DFT results

SrEuSe2 in P63mc was studied in r2SCAN meta-GGA, where its mean atomic volume equals 30 A^3/atom. Y6Ni8Zn15 in #225 was studied in r2SCAN meta-GGA, where its magnetization M equals 0.0 μB/atom. Within r2SCAN+U+rVV10, AgNiCl4 in #10 is found to have a D_calc of 3.95 g/cc and a formation energy with respect to competing phases of 33 meV per atom. MnAg10O2 in #166 was studied in r2SCAN meta-GGA, where its maximum local magnetic moment equals 2.91 Bohr magnetons, its μ_0M equals 0.00 T, its absolute value of the spin polarization at E_F equals 0.0 % and its ferromagnetic stabilization energy relative to the lowest competing magnetic order equals -42 meV per magnetic atom. Within r2SCANh, AgBi2O2Br3 in #139 is found to have a calculated bandgap of 0.5 eV. Within DFT (PBE), TlAgF4 in #119 is found to have a calculated min. direct gap of 0.55 eV. Within DFT (PBE), tetragonal MnCuAs is found to have a magnetization M of 0.0 μB/atom. Within HSE06 hybrid DFT, Pt2SeI2 in #119 is found to have a calculated min. direct gap of 1.75 eV. Within r2SCAN meta-GGA, KSH in P21/m is found to have a formation energy of -0.9 eV/atom. In experiments on KSH (R-3m), the formation enthalpy is -265.1 kJ/mol (298 K). Th2BrCl7 in P1 was studied in HSE06 hybrid DFT, where its calculated bandgap equals 5.1 eV. Ba3ZnTa2O9 in #71 was studied in r2SCANh, where its mean atomic volume equals 14 A^3/atom. CsCdSb in P63/mmc was studied in HSEsol, where its calculated bandgap equals 0.7 eV. Ti2V2O9 in R-3m was studied in r2SCAN meta-GGA, where its D_calc equals 2.23 g/cc and its atomization energy per atom equals 6.23 eV/atom. Within r2SCAN meta-GGA, CsMgAuSe2 in Cccm is found to have a magnetization M of 0.0 μB/atom. TiCu4Be in #36 was studied in r2SCAN meta-GGA, where its mean atomic volume equals 12 A^3/atom. SrCuSeF in P4/nmm was studied in r2SCAN meta-GGA, where its clamped-ion permittivity ε_∞ computed with the r2SCAN functional equals 5.33.